compound; case; functional; remark; result
hydroxylated (101) surface of α-cristobalite SiO2, 4.9 OH nm⁻², all single silanols; "reaction O-Hf(NEtMe)3* + H2O2 → O-Hf(NEtMe)2(OOH)* + HNEtMe (co-reactant's ligand exchange; following O-H* + Hf(NEtMe)4 → O-Hf(NEtMe)3* + HNEtMe; the grafted Hf is bonded to one O and one OH of the surface), surface supercell of 1.63 nm²"; HSE06-D3(BJ)//r2SCAN+rVV10; not checked against measurements; "ΔE_ads before reaction (negative if bound) -0.76 eV; energy change on going from the separated reactants to the separated products -0.55 eV; overall reaction energy at the best site found, separated reactants to separated products -0.91 eV; energy of the adsorbed products relative to the separated reactants, before desorption -1.16 eV; desorption energy E_des (gaseous product) 0.61 eV"
otherwise Cl-terminated Si(001)-(2×1); reaction GeH3C4H9(g) → GeH2C4H9* + H* (dissociative adsorption) at the two atoms of one dimer (bare Si and bare Si), surface supercell of 2.36 nm²; HSE06-D3(BJ)//r2SCAN+rVV10 with a ωB97M-V cluster correction; not checked against measurements; "ΔE_ads before reaction (negative if bound) -1.17 eV; reaction energy ΔE, separated reactants → product -2.48 eV"